low-cristobalite SiO₂(101) with 4.9 single silanol groups per square nanometre, reaction O-Hf(C5H5)(NMe2)2* + H2O + H2O → O-Hf(C5H5)(NMe2)(OH)* + HNMe2 + H2O (co-reactant's ligand exchange; following O-H* + HfCp(NMe2)3 → O-Hf(C5H5)(NMe2)2* + HNMe2; the grafted Hf is bonded to one O of the surface), 1.63 nm² supercell by RPBE//r2SCAN+rVV10 (remark: not checked against measurements) => co-adsorption energy of both molecules before reaction (negative if bound) 0.58 eV, reaction energy (from the separated reactants to the separated products) -0.98 eV, reaction energy (from the separated reactants to the separated products, at the best site found) -0.98 eV, reaction energy (from the separated reactants to the adsorbed products, before desorption) -0.28 eV, desorption energy of both gaseous products -0.70 eV
(111) surface of silicon with one H atop every top-layer Si atom, etch step (*Si)2SiF2 + HF(g) + H2O(g) → (*Si)SiF3 + *SiH + H2O(g) (HF breaking the Si-Si back bond, with H2O as the proton's relay; once the site has reacted with 1 HF), 1.15 nm² supercell by ωB97M-V//r2SCAN+rVV10 (remark: not checked against measurements) => co-adsorption energy of both molecules before reaction (negative if bound) -0.70 eV, reaction energy (from the separated reactants to the separated products) -1.29 eV, reaction energy (from the separated reactants to the adsorbed products, before desorption) -1.53 eV, desorption energy of the gaseous product 0.24 eV